Calculated properties

* reaction Mo((CH3)3CN)2(N(CH3)2)(NH2)* → Mo((CH3)3CN)2(HN(CH3)2)(NH)* on Mo/N-terminated β-Mo2N(001): harmonic transition-state theory on RPBE//rev-vdW-DF2 log10 of the reverse rate constant in s⁻¹ at 300 °C 9.3
* glassy InGaZnO4, reaction In-O + NH3 → In-NH2 + H-O of one molecule with one In-O bond, at one 2.19 Å bond picked as typical, with the attacked In bonded to 6 O, and the leaving O to 4 In at angles of 108°, 112° and 139° to the bond, at the transition state: r2SCAN+rVV10 (remark: a learned potential made the glass; the attacked bond doesn't fully break) Bader charge on In at the site of attack 1.96 e, partial charge (Bader) on the leaving O -1.30 e, Bader charge of the molecule-derived N -1.40 e, AIM charge on the hydrogen atom being transferred 0.57 e
* CH2C(O)CHCCH(ads) on (Al,Ir)-terminated IrAl(110) with preadsorbed Al (11.7 nm⁻²), 1.02 nm² cell: r2SCAN+rVV10//rev-vdW-DF2 (remark: the same calculation in rev-vdW-DF2 missed its lab check on clean surfaces; the surface itself rearranges) formation energy taking CH4(g), H2O(g) and H2(g) as reference states 4.90 eV, ΔΔE_ads vs. clean surface (positive = weaker binding) -0.65 eV
* AlAs (space group F-43m), in biaxial tension in (100), equal strains in the plane, free along its normal: r²SCAN E_strain at 0.8% biaxial strain 1.1 meV per atom, E_strain at 2% biaxial strain 6.6 meV per atom, E_strain at 4% biaxial strain 25.2 meV per atom, E_strain at 6% biaxial strain 54.3 meV per atom, E_strain at 8% biaxial strain 92.5 meV per atom, E_strain at 10% biaxial strain 138.7 meV per atom
* baddeleyite (zirconia), O monovacancy paired with Zr-site Ca, in its lowest form at each charge: HSE06 (remark: its two charges lie on unlike sites or axes; not checked against measurements) (0/-1) CTL above the VBM 4.25 eV, pressure coefficient of the (0/-1) charge transition level with respect to the valence band edge 1 meV/GPa, d(E_C − E_T)/dp, 0/-1 level -4 meV/GPa
* Mo–O bond cleavage in MoO2(OH)-OMoO2OH (a cluster model of MoO3) by Cl⁻ in aqueous solution, 3 further explicit waters, etchant at 1 mol/L, a path on which the metal first binds the new group: LC-ωPBE-D3(BJ)/SMD//B3LYP-D4 (remark: this method missed its lab check; includes the metal's uptake of water; the metal may hold too few waters; forms with a further bridge, which can be much lower, were left out) ΔG of the reactant complex vs. separated reactants (25 °C) -17.8 kJ/mol, Gibbs free energy of the first transition state (Mo-Cl bond formation) relative to the separated reactants at 25 °C 2.0 kJ/mol, ΔG of the intermediate vs. separated reactants (bond intact, new ligand other than H2O on the metal, 25 °C) -18.0 kJ/mol, G_rel of the product complex (25 °C, reference: infinitely separated reactants) 4.2 kJ/mol
* post-reactive complex for CoCl2 + AlH(CH3)2 → CoHCl + Al(CH3)2Cl (ligand exchange, gas phase), quartet: ωB97X-D3(BJ) Al–Cl separation for the bond created by the reaction 2.31 Å, Al–Cl Mayer BO (bond made in the reaction) 0.60
* reaction ScCp2Cl(g) + 5/14 Si3H8(g) → ScSi(s) + 2 CpH(g) + 1/14 SiCl2(g) + 6/7 HCl(g): r2SCAN+rVV10//rev-vdW-DF2 (remark: this method missed its lab check, putting depositions too far uphill) reaction energy without zero-point or thermal corrections 2.66 eV, Gibbs free energy change at 200 °C for gaseous reactants and products each at 1 bar 1.71 eV, Gibbs free energy change at 300 °C for gaseous reactants and products each at 1 bar 1.51 eV, Gibbs free energy change at 400 °C for gaseous reactants and products each at 1 bar 1.32 eV
* (101)-oriented alpha-cristobalite SiO2 with a silanol number of 4.9 OH/nm2 (all single silanols), reaction O-Al(iBu)2* → O-AlH(iBu)* + Me2C=CH2 (β-hydride elimination; following O-H* + Al(iBu)3 → O-Al(iBu)2* + isobutane; the grafted Al is bonded to one O and one OH of the surface), 1.63 nm² cell: RPBE//r2SCAN+rVV10 (remark: not checked against measurements; a higher saddle may lie on the way; the path ends above the lowest product, and the step's own rise may be far lower) overall E_a (max. rise from any state to a later state, incl. desorption) 1.62 eV
* dissociation of adsorbed SiHCH3 into adsorbed SiCH3 and H on Si/Ti-terminated C54 TiSi2(131) (a < b < c setting): harmonic transition-state theory on rev-vdW-DF2 (remark: this method missed its lab check on barriers) log10 of the rate constant of the forward reaction in s⁻¹ at 200 °C 10.4, log10 of the rate constant of the forward reaction in s⁻¹ at 300 °C 10.9, log10 of the rate constant of the forward reaction in s⁻¹ at 400 °C 11.3, base-10 logarithm of the per-site reverse rate constant in s⁻¹ at 300 °C and unit coverages 11.1
* (2×1)-reconstructed Si0.5Ge0.5(100) surface with each dimer atom terminated by one hydrogen atom, etch step (*Ge)(*Si)(*SiH)GeF + HF(g) + H2O(g) → (*Ge)(*SiH)GeF2 + *SiH + H2O(g) (HF breaking the Ge-Si back bond, with H2O as the proton's relay), at the Ge that starts bonded to F at 1.77, Si at 2.40, Si at 2.47 and Ge at 2.44 Å, whose 2.40 Å bond breaks, 1.22 nm² cell: HSE06-D3(BJ)//r2SCAN+rVV10 with a ωB97M-V cluster correction (remark: r2SCAN+rVV10 missed its lab check on barriers; one random arrangement of the alloy) activation energy from the adsorbed state 2.04 eV, ΔE_TS vs. isolated reactants 1.09 eV, transition-state energy relative to the adsorbed products 1.61 eV
* first intermediate in the aqueous oxidation of the Si-C bond of Si(OH)F2-CH2SiH3 (a cluster model of SiC or SiCO) by H2O2 with F⁻, 3 further explicit waters, etchant at 1 mol/L, its parts already together, multistep oxidation; at this point: adduct: B3LYP-D4/C-PCM length of the Si–C bond to the leaving group 1.869 Å